First-principles data

SnSi3O8 [Immm] was studied in DFT (PBEsol) (remark: doubtful: the cell and its end members may not have kept one structure), where its ΔH_mix relative to SiO2 (P42/mnm) and SnO2 (P42/mnm) equals 120.0 meV/atom.